{"formula": "CSi5", "sg": "P3m1", "xc": "PBEsol", "density of states within about 0.2 eV of the Fermi energy [states/eV per atom]": 0.131}
{"formula": "ZrN", "sg": "P63/mmc", "xc": "PBEsol", "density of states within about 0.2 eV of the Fermi energy [states/eV per atom]": 0.301}
{"formula": "rhombohedral VAlO3 (vanadium aluminum oxide)", "sg": "R32", "case": "+1.5% biaxial strain in the (0001) plane, other dimensions held", "xc": "AM05", "remark": "doubtful: the average over energy may be far from the value at the Fermi level itself, and can even change the other way", "density of states within about 0.2 eV of the Fermi energy [states/eV per atom]": 0.497}
{"formula": "B2SbN", "sg": "P-4m2", "xc": "PBE", "density of states within about 0.2 eV of the Fermi energy [states/eV per atom]": 0.354, "average Fermi velocity [10⁵ m/s]": 6.261}
{"formula": "hexagonal TiMoN2 (titanium molybdenum nitride)", "sg": "P-6m2", "xc": "PBEsol", "density of states within about 0.2 eV of the Fermi energy [states/eV per atom]": 0.346, "average Fermi velocity [10⁵ m/s]": 2.081}
{"formula": "orthorhombic S", "sg": "Pbam", "case": "at 4.5 GPa", "xc": "PBEsol", "density of states within about 0.2 eV of the Fermi energy [states/eV per atom]": 0.383, "average Fermi velocity [10⁵ m/s]": 9.464, "relative enthalpy ΔH vs. the P3221 polymorph [meV atom⁻¹]": 144.4}
{"formula": "cubic Sr2MgOsO6 (strontium magnesium osmium oxide)", "sg": "Fm-3m", "case": "+2.25% shear strain between [110] and [001]", "xc": "PBE", "density of states within about 0.2 eV of the Fermi energy [states/eV per atom]": 0.351, "spin polarisation of the electronic states near the Fermi level [%]": 76.35, "maximum spin magnetic moment on a single atom [μB]": 1.266}
{"formula": "Ta2WCN2", "sg": "Amm2", "case": "+2.4% biaxial strain in the (100) plane, other dimensions held", "xc": "PBEsol", "density of states within about 0.2 eV of the Fermi energy [states/eV per atom]": 0.064, "E_strained − E_unstrained [meV atom⁻¹]": 32.12, "mean in-plane stress (negative in compression) [GPa]": 19.38}